PBEsol on rescaled r2SCAN geometries run on copper dialuminide (space group I4/mcm), unsupported (110) film with a thickness of 0.99 nm, made, 9-atomic-layer slab with two Al-terminated surfaces, each cleaved 1.35 Å above the underlying Al layer finished: density of states at the Fermi level = 0.387 states/(eV atom)
r2SCAN+rVV10 run on polar orthorhombic (Pca2_1) Hf0.5Zr0.5O2, Al on 6.25% of cation sites, Y on 6.25% of cation sites, compensating O vacancies on 3.12% of O sites, fully relaxed (zero stress), one Hf14Zr14Al2Y2O62 SQS realization, single ferroelectric domain, Voigt axes 1 ∥ long lattice vector and 3 ∥ P counted from fluorite (remark: not checked against measurements; uncertain, as one strain is very soft) finished: d33 = -4.6 pm/V, d31 = 1.4 pm/V, d32 = -3.3 pm/V, d15 = -5.6 pm/V, d24 = 25.5 pm/V
binary-encounter-Bethe (BEB) theory on Hartree-Fock orbitals with an ωB97M-V threshold run on gaseous Zr(NEtMe)3, name: tris(ethylmethylamido)zirconium (remark: not checked against measurements; Hartree-Fock's electronic state may differ from DFT's) finished: maximum total electron ionization cross section σ_max = 36.1 Å², electron energy at which the ionization cross section peaks = 74 eV
RPBE run on N at the Σ3 (111)[1-10] symmetric tilt grain boundary in bcc Mo, one solute atom per 0.69 nm² (remark: the same calculation in r2SCAN missed its lab check) finished: lowest segregation energy, referenced to an interstitial site in bulk Mo (negative values favour segregation) = -2.25 eV
HSE06 on r2SCAN+rVV10 geometries run on (Y_Hf, V_O) defect pair at the 180° domain wall parallel to (100) in the polar orthorhombic Pca2₁ phase of HfO2, with the tetragonal pattern reversed and the polar layers in register, charge +1, defect at (0, 0, 0) and (-0.25, -0.25, 0.25) of the non-polar parent's cell, 3-fold O site, one defect per 51 Å² of wall, wall moving with oxygen crossing the cation plane (remark: not checked against measurements; the wall slides freely from some places; uncorrected for its images' field, which can attract the wall) finished: overall barrier to wall passage through the defect, lower-barrier direction = 1.367 eV, overall activation energy for the domain wall to cross the defect, harder direction = 1.420 eV
PBE0-D3(BJ)//ωB97X-D3(BJ) run on gas-phase dissociation GaHMe → GaH + CH3 (remark: not checked against measurements) finished: bond dissociation energy D_0 = 1.52 eV
rev-vdW-DF2 run on AlH3(ads) on Cu(111) (remark: some starts fell apart, so it may be short-lived) finished: smallest bond length between Al of the adsorbate and Cu of the surface = 2.47 Å, smallest bond length between H of the adsorbate and Cu of the surface = 1.63 Å, longest aluminum-hydrogen bond length in the adsorbate = 1.77 Å
DD-PBE0 on HSE06 geometries run on wurtzite gallium mononitride, complex of Ga-site Si and a missing Ga atom, charge 0, spin 1, about C1 symmetry, nucleus: Si with 4 N at 1.70 to 1.80 Å, part of the defect, 5.15 Å from the atom with the most spin (remark: the ground state is unsure) finished: net spin within the atom's Voronoi cell = 0.000 electrons
r2SCAN+rVV10 run on clean In0.5Ga0.5As(110) surface, etch step HBr(g) → Br (on 1 Ga) + H (on 1 As) (HBr splitting its H-Br bond, starting over Ga and As), 1.46 nm² surface cell (remark: not checked against measurements; no saddle was found; the alloy is an ordered stand-in; the barrier from the intact adsorbed state is unknown) finished: E_TS − E_IS = 0.00 eV
GGA-PBEsol run on TiSi2 (space group Fddd), Ti-Si divacancy, with a the shortest axis and c the longest (remark: the same calculation in r2SCAN missed its lab check on diffusion in compounds) finished: effective E_f of the defect in stoichiometric material at 300 °C = 4.73 eV
r2SCAN+rVV10//rev-vdW-DF2 run on CH2NHC adsorbed on Ni(111) (remark: the same calculation in rev-vdW-DF2 missed its lab check) finished: formation energy (gas-phase references: CH4, NH3, H2) = 3.19 eV
scalar-relativistic Hartree-Fock run on pair of neutral N and Bi atoms in vacuum, for the lowest-energy unrestricted determinant found (remark: unlike r2SCAN's) finished: N↑ − N↓ at 0.4 Å separation = 0.00, N↑ − N↓ at 0.45 Å separation = 0.00, N↑ − N↓ at 0.5 Å separation = 0.00
HISS run on O-vacancy defect in amorphous InGaZnO4, site-averaged (remark: a learned potential made the glass; not checked against measurements) finished: lowest single-step vacancy migration energy, charge state +2 = 0.71 eV
rev-vdW-DF2 run on solid Si8H8O12 (SMILES O1[SiH]2O[SiH]3O[SiH]4O[SiH]1O[SiH]1O[SiH](O2)O[SiH](O3)O[SiH](O4)O1), R-3 phase, molecular solid, 1 formula unit in each primitive cell (remark: this method missed its lab check on differences between like compounds; probably too high, as the crystal has no thermal expansion or disorder) finished: solid-to-vapor entropy change at 1 bar and 298 K = 200 J/(mol K)
r2SCAN+rVV10 run on rock salt-type GaN:Mg,Ti (8.33% Mg, 8.33% Ti, relative to all cations), relaxed lattice parameters and positions (zero stress), one Ga40Mg4Ti4N48 SQS, no configurational averaging (remark: not checked against measurements) finished: unit-cell edge length a = 4.223 Å
HSE run on boron-doped wurtzite Al0.67Sc0.33N (4.17% of cation sites), relaxed lattice parameters and positions (zero stress), one Al30Sc16B2N48 SQS, no configurational averaging finished: piezoelectrically stiffened longitudinal sound velocity along the c axis = 8.87 km s⁻¹
scalar-relativistic Hartree-Fock run on pair of neutral Zn and Ge atoms in vacuum, lowest-energy state found, zero impact parameter, as a function of c.m. collision energy (remark: not checked against measurements) finished: classical turning point at 1000 eV = 0.569 Å, classical turning point at 3000 eV = 0.3962 Å
r2SCAN+rVV10 run on scandium-doped wurtzite AlN (50% of cation sites), biaxially strained (+1%) (0001) film, single Al24Sc24N48 SQS, coherent polarization reversal through the layered hexagonal phase (remark: this method missed its lab check; real films switch at far lower fields) finished: intrinsic coercive field for forward switching, from the steepest slope of the energy path = 6.6 MV/cm, homogeneous-switching coercive field from the path's steepest slope, backward = 6.2 MV/cm
r2SCAN ΔSCF run on amorphous In-Ga-Zn oxide (In:Ga:Zn = 2:3:1), hydroxyl's O at interstitial H (charge -1; with two electrons trapped on metals) (remark: a learned potential made the glass; some sites may ionize in a larger cell; some sites include a lasting rearrangement of the glass; most sites are probably less stable than at charge +1) finished: O 1s XPS BE shift variability between sites (1 SD, n = 8) = 0.36 eV
HSE06 ΔSCF on r2SCAN+rVV10 geometries run on SiO2 (amorphous, dried, strained and exposed Si, free OH: 1.4/nm²), surface Si atom (bonded to 3 O, and to Cl of the adsorbate; 1.5 Å below the adsorbate-free surface's top heavy atom) beside reacted Si2Cl6 (split into Cl5Si2 (on O) and Cl (on Si)), adsorbate coverage of 0.69 per nm² (remark: its lab check passed, but had no case like this; one small patch, and a learned potential made the glass; the surface is metastable, as it has a lower form; other products may be lower) finished: Si 2p3/2 XPS peak position on a binding-energy scale zeroed at the adsorbate-free surface's vacuum level and calibrated with one measured line = 109.12 eV, silicon 2p3/2 core-electron binding energy shift (ΔCEBE) from the same level in the substrate = 0.27 eV
r²SCAN run on non-crystalline In–Ga–Zn oxide with [In]:[Ga]:[Zn] = 4:1:1, In atom (bonded to 5 O and 1 H; to 5 O without the defect; 2.07 Å from the defect) at interstitial H (charge -1; as H on metal; nearest metals Zn at 1.7 Å, In at 2.1 Å, Ga at 2.2 Å, In at 3.2 Å and In at 3.7 Å) (remark: not checked against measurements; a learned potential made the glass; usually not the lowest form at this charge; includes a lasting rearrangement of the glass; without the cell's charged background, about 0.2 eV higher per unit of positive charge; with the core hole its sign may differ) finished: initial-state In 1s core-level binding energy shift relative to the In average in the defect-free film = 0.27 eV, initial-state In 1s core-level shift (CLS) from the same atom's binding energy in the pristine structure = 0.27 eV
ωB97M-V//ωB97X-D3(BJ) run on the gas-phase dissociation Ta(O)H⁻ → TaO + H⁻ (remark: not checked against measurements) finished: dissociation energy D_0 = 3.06 eV
r2SCAN with a full core hole run on non-crystalline In–Ga–Zn oxide with [In]:[Ga]:[Zn] = 2:1:1, O atom (neighbours Ga at 1.96 Å (which has 5 O), In at 2.03 Å (5 O), In at 2.18 Å (5 O), In at 2.35 Å (6 O)), non-defective cell, melt-quench realization 1, spectrum broadened by 1 eV, photon energies calibrated using the experimental ZnO peak (remark: such values missed their lab check; a learned potential made the glass) finished: oxygen K-edge XAS onset (0.25 Mb cross-section threshold) = 531.81 eV, center of gravity of the O K-edge absorption from 528 to 548 eV = 538.56 eV, O K-edge XAS peak position (1st of 5 peaks) = 533.0 eV, position of the 2nd of 5 oxygen K-edge absorption peaks = 534.8 eV, photon energy at the 3rd of 5 O K-edge absorption maxima = 537.1 eV, energy of the 4th of 5 peaks in the oxygen K-edge X-ray absorption spectrum = 538.8 eV
PBEsol + Landauer transport run on interface between two C11b MoSi2(110) slabs with an interlayer of 28.2 O atoms per nm², bottom-up layer sequence, 0° between close-packed rows (remark: the same calculation in r2SCAN missed its lab check on sharp joins of pure metals; an idealized interface; sensitive to the cell, as the crystal has few channels; tunneling, so only an order of magnitude; a lower structure may exist) finished: RA product = 6320 fΩ m², mean electron reflectance = 99.9 %, areal Landauer conductance = 0.0001581 ×10¹⁵ S/m²